Simulation summary

compound, system, theory, remark, vertical level above valence band of amorphous InGaZn4O7 (charge +2 to +3) [eV], relaxation energy after the vertical transition (charge +2 to +3) [eV], mass-weighted displacement ΔQ between the charge states (+3/+2) [amu^½ Å]
In interstitial near the amorphous HfO₂/amorphous InGaZn₄O₇ interface, "6.0 Å into the amorphous HfO2 from interface 1, bonded to 6 O at charge +3, bonded to 1 Hf + 3 O at charge +1", HSE06, one site in one model; one charge is only metastable; not converged with the cell's size; this method missed its lab check; includes rebonding, 2.62, 1.37, 10.4